amorphous InGaZnO4 of low density (5.53 g/cm³), O atom (bonded to 2 Ga and 1 Zn; 3.96 Å from the defect) at interstitial H (charge -1; as H on metal; nearest metals Zn at 1.6 Å, In at 2.0 Å, Zn at 3.2 Å, Zn at 3.3 Å and In at 3.7 Å) by HSE06 on r2SCAN geometries (remark: such values missed their lab check; a learned potential made the glass; usually not the lowest form at this charge) => C_Q(¹⁷O) 4.37 MHz
amorphous oxide with a metal composition of In:Ga:Zn = 3:1:1, O atom (bonded to 3 In; 3.76 Å from the defect) at interstitial H (charge +1; as a hydroxyl; nearest metals In at 2.6 Å, In at 2.7 Å, Zn at 2.9 Å, In at 2.9 Å and In at 3.1 Å) by HSE06 on r2SCAN geometries (remark: such values missed their lab check; a learned potential made the glass) => C_Q(¹⁷O) 5.36 MHz